Calculated properties

2H-WSe2, defect pair of an oxygen atom occupying a selenium lattice site and a nitrogen atom occupying a selenium lattice site, 2H polytype, at the measured lattice, charge -1, C3v symmetry, atom: the defect's O, with 3 W and 1 N as neighbours / r²SCAN / Einstein frequency along the stiffest axis (all other atoms fixed) 592 cm⁻¹ / single-atom vibrational frequency along the axis of intermediate stiffness with all other atoms frozen 430 cm⁻¹ / single-atom vibrational frequency in the softest direction with all other atoms frozen 428 cm⁻¹
zircon-type ZrSiO4, defect pair of a phosphorus atom occupying a silicon lattice site and a lanthanum atom occupying a zirconium lattice site, charge -2, C1 symmetry, atom: the defect's P, with 3 O and 1 Si as neighbours / r²SCAN / Einstein frequency along the stiffest axis (all other atoms fixed) 743 cm⁻¹ / single-atom vibrational frequency along the axis of intermediate stiffness with all other atoms frozen 610 cm⁻¹ / single-atom vibrational frequency in the softest direction with all other atoms frozen 579 cm⁻¹
alpha-Al2O3 (space group R-3c), defect pair of a vacancy on the aluminum sublattice and a silicon atom occupying an aluminum lattice site, charge +1, C3 symmetry, atom: the defect's Si, with 6 O as neighbours / PBEsol at r2SCAN's lattice (remark: the ground state's spin is unsure) / Einstein frequency along the stiffest axis (all other atoms fixed) 441 cm⁻¹
wurtzite ZnO (space group P63mc), defect pair of a nitrogen atom occupying an oxygen lattice site and a silver atom occupying a zinc lattice site, charge 0, C1 symmetry, atom: the defect's N, with 3 Zn and 1 Ag as neighbours / r²SCAN / Einstein frequency along the stiffest axis (all other atoms fixed) 539 cm⁻¹ / single-atom vibrational frequency along the axis of intermediate stiffness with all other atoms frozen 457 cm⁻¹ / single-atom vibrational frequency in the softest direction with all other atoms frozen 432 cm⁻¹ / ωE (stiffest axis, all other atoms clamped, 72-site cell, 1 k-point) 542 cm⁻¹
ferroelectric orthorhombic HfO2, defect pair of the oxygen self-interstitial and a silicon atom occupying a hafnium lattice site, charge +2, at a 3-fold site of O, C1 symmetry, atom: the defect's O with the longer distance to its nearest O, with 1 O, 1 Si and 2 Hf as neighbours / r²SCAN / Einstein frequency along the stiffest axis (all other atoms fixed) 650 cm⁻¹ / single-atom vibrational frequency along the axis of intermediate stiffness with all other atoms frozen 590 cm⁻¹ / single-atom vibrational frequency in the softest direction with all other atoms frozen 383 cm⁻¹
wurtzite GaN (space group P63mc), defect pair of the nitrogen self-interstitial and a silicon atom occupying a gallium lattice site, charge +1, Cs symmetry, atom: the defect's Si, with 4 N as neighbours / r²SCAN / Einstein frequency along the stiffest axis (all other atoms fixed) 613 cm⁻¹ / single-atom vibrational frequency along the axis of intermediate stiffness with all other atoms frozen 565 cm⁻¹ / single-atom vibrational frequency in the softest direction with all other atoms frozen 500 cm⁻¹
rhombohedral perovskite LaAlO3, defect pair of a silicon atom occupying an aluminum lattice site and a magnesium atom occupying an aluminum lattice site, charge 0, C1 symmetry, atom: the defect's Si, with 6 O as neighbours / r²SCAN / Einstein frequency along the stiffest axis (all other atoms fixed) 543 cm⁻¹ / single-atom vibrational frequency along the axis of intermediate stiffness with all other atoms frozen 473 cm⁻¹ / single-atom vibrational frequency in the softest direction with all other atoms frozen 467 cm⁻¹
α-quartz GeO2, defect pair of the hydrogen interstitial and a fluorine atom occupying an oxygen lattice site, charge 0, C1 symmetry, atom: the defect's F, with 1 Ge and 1 H as neighbours / r²SCAN / Einstein frequency along the stiffest axis (all other atoms fixed) 607 cm⁻¹ / single-atom vibrational frequency along the axis of intermediate stiffness with all other atoms frozen 272 cm⁻¹ / single-atom vibrational frequency in the softest direction with all other atoms frozen 164 cm⁻¹